Computed values

Formula	Case	Method	Remark	Isotropic ¹⁹⁵Pt hyperfine coupling constant A_iso [MHz]
Si	Pt–Se defect pair (Pt_Si–Se_Si), charge 0, spin 1, about C3v symmetry, nucleus: Pt with 3 Si at 2.31 to 2.32 Å and 1 Se at 2.50 Å, part of the defect and with the most spin	DD-PBE0 on HSE06 geometries	transition-metal guests' couplings missed their lab check; the ground state is unsure; sensitive to the k-mesh; much of the isotropic part may be the PAW potential's error; rough, as it's sensitive to the k-mesh; the orbital term is left out, and may be large	-237